| formula | case | method | remark | result |
|---|---|---|---|---|
| gaseous AlMe2(OPh) | name: dimethyl(phenoxo)aluminium | r2SCAN-D4//ωB97X-D3(BJ) | not checked against measurements | vertical ionization potential 8.03 eV; adiabatic ionization potential 7.63 eV; adiabatic electron affinity 0.44 eV; vertical photodetachment energy of the anion 1.33 eV |
| gaseous Ir(MeCp)(C4H6) | name: (butadiene)(methylcyclopentadienyl)iridium | B2GP-PLYP-D3(BJ)//ωB97X-D3(BJ) | not checked against measurements | vertical ionization potential 7.26 eV; adiabatic ionization potential 6.77 eV |
| gaseous TiMeF2 | name: difluoro(methyl)titanium | ωB97M-V//ωB97X-D3(BJ) | not checked against measurements | vertical ionization potential 8.87 eV; adiabatic ionization potential 8.43 eV; EA_vert 0.66 eV |
| gaseous CF2=C=CF2 | name: tetrafluoroallene | B2GP-PLYP-D3(BJ)//ωB97X-D3(BJ) | - | vertical ionization potential 11.05 eV; adiabatic ionization potential 10.06 eV; adiabatic electron affinity 0.51 eV |